Calculated properties

[GGA-PBEsol] Cd6S5Se (C222, orthorhombic) (remark: doubtful): ε(0) = 10.2
[GGA-PBEsol] ScGa5N6 (Cm, monoclinic): ε(0) = 11.2
[r²SCAN] Y2In2AlN5 (R-3m, rhombohedral): ε(0) = 36.7
[GGA-PBEsol] MgZn4SeTe4 (Imm2, orthorhombic): ε(0) = 10.6
[r2SCAN+D3(BJ)] LaSc2LuO6 (P3m1, trigonal): ε(0) = 23.3
[GGA-PBEsol] In3GaAl2P6 (P3m1, trigonal) (remark: doubtful): ε(0) = 12.3
[GGA-PBEsol] cotunnite hafnia, (001) plane strained biaxially by -2.4%: ε(0) = 22.0 [measured: unstrained HfO2 (phase not stated): static permittivity 25 (298 K)]
[r²SCAN] zinc cyanamide (ZnCN2) (I-42d, tetragonal), -0.5% uniaxial deformation along [110]: ε(0) = 6.7
[r²SCAN] monoclinic AgCNS, shear strain of +1.5% between the [010] and [100] directions (remark: doubtful: it relaxed to a cell whose proportions differ from the given one's by over 8%): ε(0) = 10.9
[r²SCAN] ScBi2SbS6 (P1, triclinic): ε(0) = 30.4
[GGA-PBEsol] RbGeAs (P3m1, trigonal) (remark: doubtful): ε(0) = 15.3
[GGA-PBEsol] Na2PbGeCl6 (R3, rhombohedral): ε(0) = 28.2
[GGA-PBEsol] ZnPbF6 (R-3, rhombohedral): ε(0) = 7.6
[r²SCAN] Sr2YBiO6 (C2/m, monoclinic): ε(0) = 23.1
[GGA-PBEsol] Na3LiTe2 (P-4m2, tetragonal): ε(0) = 8.6
[r²SCAN] KNaPb2Br6 (R3, rhombohedral): ε(0) = 18.5
[r²SCAN] KNbO3 (Amm2), +1.12% shear strain between [001] and [100]: ε(0) = 65.4 [measured: unstrained KNbO3 (Amm2): static permittivity 1000 (component associated with r42)]
[r²SCAN] MgCdZnTeO6 (R3, rhombohedral): ε(0) = 12.1
[r²SCAN] Sn3Pb5O12 (P1, triclinic), (001) plane strained biaxially by +0.5% (remark: doubtful): ε(0) = 24.1
[GGA-PBEsol] Mg2Zn3CdSe4Te2 (P1, triclinic): ε(0) = 9.7
[r²SCAN] LaHfNbO6 (P-31c, trigonal), (0001) plane strained biaxially by -1%: ε(0) = 27.8
[r²SCAN] HfTi3Si2C6 (P3m1, trigonal), (0001) plane strained biaxially by +0.75% (remark: doubtful): ε(0) = 21.1
[GGA-PBEsol] MgZr2O5 (Cmcm): ε(0) = 13.6
[r²SCAN] YAgSSe (Cmm2, orthorhombic), uniaxially strained by +2.25% along [010], zero transverse strain: ε(0) = 18.5